First-principles data

formula & space group & case & theory & remark & change in the rigid work of separation per Li atom (from the pure crystal's) [eV] & peak traction (in rigid separation, estimated at r2SCAN's peak opening) [GPa] & relative change in the peak traction (from the pure crystal's, estimated at r2SCAN's peak opening) [%] \\
\hline
silicon & #227 & decohesion at a (111) layer of interstitial lithium atoms, Li areal density 1.95 nm⁻², i.e. 1 per 4 in-plane primitive cells, uncharged cell, interlayer spacing 2.36 Å at the cut & PBEsol on rescaled r²SCAN geometries & not checked against measurements & -1.02 & 17.8 & -16.8 \\